| Compound | Space group | Method | Energy separation of the spin-split valence bands [meV] | Linear spin-splitting coefficient for holes [eV Å] | Conduction-band spin splitting Δc [meV] | k-linear conduction-band spin-splitting coefficient [eV Å] |
|---|---|---|---|---|---|---|
| Ca₂MgO₂Br₂ | I4/mmm, no. 139 | r²SCAN+SOC | 0.00 | 0.00 | 0.00 | 0.00 |
| YAgSiS4 | P21/m | r²SCAN+SOC | 0.00 | 0.00 | 0.00 | 0.00 |
| C₃H₁₄FGe₂InN₂O₇ | P1̄, no. 2 | r²SCAN+SOC | 0.00 | 0.00 | 0.00 | 0.00 |
| TlPbScCl₆ | P3̄1c, no. 163 | r²SCAN+SOC | 0.00 | 0.00 | 0.00 | 0.00 |